## tetragonal Au4Sc5Sn in P4/mmm
r2SCAN meta-GGA results
average atomic basin volume of scandium from Bader analysis: 11.5 Å^3
average atomic basin volume of gold from Bader analysis: 27.9 Å^3
average atomic basin volume of tin from Bader analysis: 32.0 Å^3

## monoclinic AgBaInSe3 in P2_1/m
r²SCAN+rVV10 results
average atomic basin volume of silver from Bader analysis: 18.9 Å^3
average atomic basin volume of barium from Bader analysis: 27.1 Å^3
average atomic basin volume of indium from Bader analysis: 17.1 Å^3
average atomic basin volume of selenium from Bader analysis: 32.1 Å^3

## TlBaIO6 in P-31c
r2SCAN meta-GGA results
average atomic basin volume of thallium from Bader analysis: 16.6 Å^3
average atomic basin volume of barium from Bader analysis: 26.4 Å^3
average atomic basin volume of iodine from Bader analysis: 8.6 Å^3
average atomic basin volume of oxygen from Bader analysis: 16.4 Å^3

## monoclinic Cd3Cl2O6Se2 in C2/m
r2SCAN meta-GGA results
average atomic basin volume of cadmium from Bader analysis: 15.8 Å^3
average atomic basin volume of selenium from Bader analysis: 15.7 Å^3
average atomic basin volume of chlorine from Bader analysis: 30.1 Å^3
average atomic basin volume of oxygen from Bader analysis: 14.5 Å^3

## tetragonal AlAuCu2 in P4/mmm
r2SCAN meta-GGA results
average atomic basin volume of copper from Bader analysis: 12.7 Å^3
average atomic basin volume of gold from Bader analysis: 21.7 Å^3
average atomic basin volume of aluminum from Bader analysis: 7.5 Å^3

## monoclinic IO4PbW in C2/m
r²SCAN+rVV10 results
average atomic basin volume of lead from Bader analysis: 22.3 Å^3
average atomic basin volume of tungsten from Bader analysis: 11.7 Å^3
average atomic basin volume of oxygen from Bader analysis: 17.6 Å^3
average atomic basin volume of iodine from Bader analysis: 42.9 Å^3

## orthorhombic Br5GeK2Tl in Cmc2_1
r²SCAN+rVV10 results
average atomic basin volume of potassium from Bader analysis: 22.5 Å^3
average atomic basin volume of thallium from Bader analysis: 33.4 Å^3
average atomic basin volume of germanium from Bader analysis: 18.6 Å^3
average atomic basin volume of bromine from Bader analysis: 38.7 Å^3

## orthorhombic Ge2LaRh in Immm
r2SCAN meta-GGA results
average atomic basin volume of lanthanum from Bader analysis: 21.3 Å^3
average atomic basin volume of rhodium from Bader analysis: 20.3 Å^3
average atomic basin volume of germanium from Bader analysis: 20.2 Å^3